TlLaSeTe (#160) by AM05 (remark: without LO-TO splitting) => highest optical phonon frequency at Γ 147 1/cm
MnPdN2 (I-42d), -2.4% uniaxial strain along [100] by r2SCAN meta-GGA => atomic volume 11.1 Å³/atom
Nb2MnSe4 (C2/m), spins ferromagnetic by DFT (PBEsol) => DOS within ~0.4 eV of EF 0.507 states/eV per atom, DOS spin polarization near EF 12.60 %, largest single-site spin moment (m_max) 3.697 μB
PtNb (#129), fixed NbCu cell by DFT (PBEsol) => DOS within ~0.2 eV of EF 0.622 states/eV per atom, VRH shear modulus G 80.78 GPa, polycrystalline Young's modulus (Hill) 225.5 GPa, elastic stiffness constant C11 410.5 GPa, elastic stiffness constant C12 393.0 GPa, elastic stiffness constant C13 265.4 GPa
Hf3Ca4O10 (#139) by DFT-LDA => calculated band gap 3.37 eV
V4CoNi3Si4 (Pmm2), at 4 GPa by HSE06 hybrid DFT => DOS within ~0.4 eV of EF 0.300 states/eV per atom
GaZn3Li4Ca2 (#115) by r2SCAN meta-GGA => atomic volume 20.5 Å³/atom
NiBiO3 (#161), [0001] axis strained uniaxially by +2% by r2SCAN meta-GGA => mean transverse strain ε_trans -0.446 %
WRh2 (I4/mmm) by r2SCAN meta-GGA => D_calc 14.93 g/cm^3, nearest-neighbor distance averaged over all atoms 2.681 Å, lattice constant a 2.762 Å, unit-cell parameter c 11.36 Å, average distance from the W site to its 12 nearest neighbors 2.708 Å
Sn2CdSe3 (#71) by SOGGA => DOS within ~0.2 eV of EF 0.122 states/eV per atom
Cu2Ag (#63) by r2SCAN meta-GGA => atomic volume 13.5 Å³/atom
ordered inverse spinel TiMg2O4 by DFT (PBEsol) (remark: doubtful) => directionally averaged hole effective mass (harmonic mean) 1.770 m_0